DFT results

interfacial O in the Cu(111)/TaN(111) coincidence cell (rocksalt TaN terminated by Ta), one solute atom per 0.72 nm², matched at 13:9 surface cells, rotated by 13.9°, TaN strained by -2.3% and -2.3% | RPBE (remark: not checked against measurements; an idealized interface, with no sites tried inside the TaN; the partner has distorted) | segregation energy from interstitial solution in bulk copper to the energetically most favourable site (negative if bound): -2.88 eV
InGaZnO4 in the amorphous phase, O atom (bonded to 1 In, 1 Ga and 1 Zn; 3.30 Å from the defect) at an O vacancy holding one H (charge +1; as H on metal; the missing O was bonded to 2 In and 1 Ga; nearest metals Ga at 1.8 Å, In at 2.2 Å, In at 3.0 Å, Ga at 3.7 Å and Ga at 3.7 Å) | r²SCAN (remark: not checked against measurements; a learned potential made the glass; without the cell's charged background, about 0.2 eV higher per unit of positive charge; with the core hole its sign may differ) | O 1s binding energy shift in the initial-state approximation, relative to the O mean in the pristine film: -0.53 eV | change in the atom's initial-state O 1s binding energy on introducing the defect: 0.01 eV
second transition state in the aqueous cleavage of the Si-O bond of Si(OSiH3)2(CH3)-OSiH3 (a cluster model of a low-k organosilicate) by HF, 3 further explicit waters, etchant at 1 mol/L, associative path; at this point: Si-O breaks and H transfer | ωB97M-V/SMD//B3LYP-D4 | Si–O(leaving group) Wiberg bond index: 0.42 | intrinsic atomic orbital partial charge on the central silicon atom: 1.80 e | leaving-oxygen IAO charge: -0.93 e
Co_3 supported on single-layer h-BN, unreacted with the surface | rev-vdW-DF2 (remark: the same calculation in r2SCAN+rVV10 missed its lab check) | energy of the heaped or upright form less the flat-lying form: -0.30 eV
reaction Ta(CH3)3Cl2* + Al(CH3)2* → Ta(CH3)3Cl* + Al(CH3)2Cl* on the Al-terminated Al3Ta(110) surface | r2SCAN+rVV10//rev-vdW-DF2 (remark: the same calculation in rev-vdW-DF2 missed its lab check; an adsorbed state has a lower form, perhaps behind a barrier; only an estimate, as no saddle converged) | activation energy relative to the separately adsorbed reactants: 0.33 eV
wurtzite ZnO with Li on 4.17% of the cation sites and Y on 4.17% of the cation sites, stress-free, one quasi-random Zn44Li2Y2O48 cell, single domain | LDA (remark: not checked against measurements) | C11: 204 GPa | C12: 129 GPa | C13: 118 GPa | C33: 201 GPa | C44: 36 GPa
slab model of the orthorhombic Pca21 ZrO2 (111) surface (free-standing, 5 cation layers), polar axis c, with 2 × (O replaced by 2 F) on each face per 46 Å² cell | r2SCAN+rVV10 (remark: not checked against measurements; includes the effect of the field from its faces' net charge; it may have no barrier to the lower form; only metastable) | excess stress per surface in the direction of the 7.17 Å cell edge (positive values tensile): -0.47 N/m | surface excess stress per side of the slab, at right angles to the 7.17 Å cell axis (negative if compressive): 0.97 N/m | abs. excess shear stress (per face, along the 7.17 Å cell axis): 0.53 N/m
fluorite CoSi2 Σ11 (113)[1-10] STGB containing Co substituted for Si, 1.07 solute atoms per nm² | r²SCAN | d_min(Co-Si): 2.14 angstrom | smallest distance between two Co atoms: 2.32 angstrom | solute-induced expansion normal to the boundary (relative to the clean boundary): -0.01 angstrom
Al substituting for Hf paired with an O vacancy at the 180° domain wall on (100) in polar orthorhombic (Pca2₁) Hf0.5Zr0.5O2, with the tetragonal pattern kept and the polar layers in register, cations ordered in planes that alternate along c, charge +1, defect at (0, 0, 0) and (0.25, -0.25, 0.25) of the non-polar parent's cell, 3-fold O site, one defect per 51 Å² of wall, wall moving with oxygen staying in its cation tetrahedron | r2SCAN on r2SCAN+rVV10 geometries (remark: not checked against measurements; depends on the cell's width) | activation energy for motion of an equal area of pristine domain wall: 0.292 eV
(10-10) surface of AlN with one NH2 group bonded to each outermost aluminum and one hydrogen atom to each outermost nitrogen, band of the rock of CH3 bonded to N (mixed with the antisymmetric N-C stretch of CH3 bonded to N; the 2nd highest in wavenumber of 3 such; 10 modes per cell) at the reacting site after the step N-H* + Hf(NMe2)4 → N-Hf(NMe2)3* + HNMe2, 0.9 nm² cell | rev-vdW-DF2 (remark: not checked against measurements; the product may have lower forms) | infrared intensity I⊥ (per cell, field perpendicular to the surface plane): 8.1 km/mol
elementary step MoO2(NH)Br* + H* → MoO2(NH)* + HBr* on β-Mo2N(001) with mixed Mo/N termination | optB88-vdW//rev-vdW-DF2 (remark: the same calculation in rev-vdW-DF2 missed its lab check; the program warned about an electronic state; only an estimate, as no saddle converged) | activation energy relative to the separately adsorbed reactants: 2.82 eV
clean TiN(100), reaction [C5H4N]* + Mo(NtBu)2(NMe2)2 → NMe2* + [C5H4N]Mo(NtBu)2(NMe2)* (Mo(NtBu)2(NMe2)2 = bis(tert-butylimido)bis(dimethylamido)molybdenum) at a full inhibitor layer of pyridine (bound by pyridine → C5H4N* + ½ H2; 4.5 per nm²), 1.78 nm² cell, gas at 10 Pa | transition-state theory on rev-vdW-DF2//r2SCAN+rVV10 (remark: not checked against measurements; from a constrained structure, not a true saddle; the final products' energy is unknown; with estimated vibrations) | common logarithm of the net per-site reaction rate in s⁻¹ at 150 °C, competition from other reactions ignored: -65.2 | common logarithm of the net per-site reaction rate in s⁻¹ at 250 °C, competition from other reactions ignored: -54.1 | common logarithm of the net per-site reaction rate in s⁻¹ at 350 °C, competition from other reactions ignored: -46.6